Simulation summary

* trigonal ZrSi2C3 (P3m1): optB88-vdW volume 12.4 Å³ per atom
* tetragonal Ga8Sb5As3 (I-4m2): OFR2 volume 26.0 Å³ per atom